Calculated properties

Y2ZnO4 (space group Fd-3m) by r2SCANh, of the electrons alone, at long wavelengths → optical birefringence 0.000, refraction index 1.923
CdSnGeAsP (space group P1) by r²SCAN → V/N 26 Å³ per atom
Cu3 O5 Sr2 (space group Cmmm, #65) by r²SCAN → V/N 13 Å³ per atom
K2TeS2 (space group Cmc21) by r2SCAN+rVV10 → net spin moment 0.0 μ_B/atom
Cd1 Cu1 F7 Sr1 (space group P21/c, #14) by r2SCAN+U → bulk modulus B 63 GPa
Sb3Te2 (space group P-3m1) by r2SCAN+rVV10 (remark: without spin-orbit coupling) → calculated band-gap energy 0.0 eV
Hf2GaC (space group P63/mmc) by r²SCAN → root mean square Fermi velocity 6.59 10⁵ m/s, plasma frequency along the a axis 5.00 eV, plasma frequency along the b axis 5.00 eV, plasma energy along the c direction 2.07 eV
Gd1 Ir1(111) surface (space group Cmcm, #63) by r²SCAN → work function φ 3.9 eV
Ta5GeB2 (space group I4/mcm) by r²SCAN → calculated band-gap energy 0.0 eV
Ir1 Zr1 (space group Cmcm, #63) by r²SCAN → spectral width of the hyperbolic region 0.00 eV, chroma C* 3, CIE 1976 lightness (L*) 77, a* value 1, yellowness (b*) 3, minimum plasma frequency over polarization directions 2.41 eV
Al8 Fe4 Th1(101) surface (space group I4/mmm, #139) by r²SCAN → surface energy 1.8 J m⁻²
Ba1 Bi2 Mg2 (space group P-3m1, #164) by r2SCAN+rVV10 → rigidity modulus 25 GPa, modulus of elasticity 61 GPa